Computed values

## Li2PtSb (110) (space group F-43m), 13.5 Å thick film
GGA-PBE results
vacuum work function: 4.04 eV

## Nb6AsP5 (010) (space group Imm2), 10.1 Å thick film
r²SCAN results
vacuum work function: 4.63 eV

## CaLi2, slab cut parallel to the (10-10) plane, ≈11 Å thick, Ca → Ba substitution at the outermost Ca sites
HSE results
remark: doubtful: this k-mesh is coarse for a metal
vacuum work function: 2.26 eV

## ordered PdSn0.5Ge0.5 (100) (space group Pmn2_1), 3.6 Å thick film
GGA-PBE results
vacuum work function: 4.41 eV

## CoZnAsBr (11-20) (space group R3m), 5.3 Å thick film
GGA-PBEsol results
vacuum work function: 4.77 eV

## MoRu3 (0001) (space group P6_3/mmc), 12.9 Å thick film
GGA-PBEsol results
vacuum work function: 4.81 eV

## RuIr (11-20) (space group P-6m2), 9.6 Å thick film
LDA results
vacuum work function: 5.10 eV

## hcp Al (space group P63/mmc), (10-10) surface, 9.8 Å film
MS2 results
vacuum work function: 4.09 eV
measured: Al (Fm-3m): work function = 4.26 eV